When RbNbOI$_4$ in P$\bar{1}$, #2 is calculated with r²SCAN+D3(BJ), the density is 4.987 g/cm3, the avg. NN distance r$_{NN}$ is 2.670 Å and the mean nearest-neighbour (NN) distance of niobium for a coordination number of 2 is 1.958 Å.

We ran r²SCAN+rVV10 on ordered ScBiSe$_2$Te$_{0.5}$S$_{0.5}$ in C2/m, #12 and found that its density is 5.988 g/cm3, its avg. NN distance r$_{NN}$ is 2.746 Å, its lattice parameter a is 19.36 Å, its length of lattice vector b is 4.028 Å, its length of lattice vector c is 7.038 Å and its conventional-cell β is 96.38 degrees.

When SiC3O8 in C2 is calculated with r2SCAN meta-GGA, the density is 2.660 g/cm3, the avg. NN distance r$_{NN}$ is 1.403 Å, the lattice parameter a is 5.876 Å, the length of lattice vector b is 11.08 Å, the length of lattice vector c is 4.100 Å and the conventional-cell β is 116.1 degrees.

When YScTa$_2$O$_8$ in P2, #3 is calculated with r2SCAN meta-GGA, the density is 7.054 g/cm3, the avg. NN distance r$_{NN}$ is 1.968 Å, the lattice parameter a is 4.973 Å, the length of lattice vector b is 5.686 Å, the length of lattice vector c is 5.201 Å and the conventional-cell β is 93.24 degrees.

We ran r2SCAN meta-GGA on Co$_2$Ni$_2$PdSi$_{10}$ in Imm2, #44 and found that its density is 5.211 g/cm3, its avg. NN distance r$_{NN}$ is 2.303 Å, its lattice parameter a is 3.810 Å, its length of lattice vector b is 5.454 Å, its length of lattice vector c is 19.09 Å and its mean nearest-neighbour (NN) distance of nickel for a coordination number of 8 is 2.334 Å.

When MnCu2Ge in Cmcm is calculated with r2SCAN meta-GGA (remark: doubtful), the density is 8.059 g/cm3, the length of lattice vector b is 9.570 Å and the mean nearest-neighbour (NN) distance of manganese for a coordination number of 12 is 2.658 Å.

When ordered Cd$_{0.8}$Hg$_{0.2}$S$_{0.4}$Te$_{0.4}$Se$_{0.2}$ in Cm, #8 is calculated with r2SCAN meta-GGA, the density is 5.829 g/cm3, the avg. NN distance r$_{NN}$ is 2.619 Å, the lattice parameter a is 22.83 Å, the length of lattice vector b is 4.399 Å, the length of lattice vector c is 6.179 Å and the conventional-cell β is 105.7 degrees.

When Cu$_4$P$_4$As$_7$N in P1, #1 is calculated with r2SCAN meta-GGA, the density is 5.152 g/cm3, the avg. NN distance r$_{NN}$ is 2.180 Å, the lattice parameter a is 6.302 Å, the length of lattice vector b is 6.423 Å, the length of lattice vector c is 7.597 Å and the mean nearest-neighbour (NN) distance of nitrogen for a coordination number of 2 is 1.734 Å.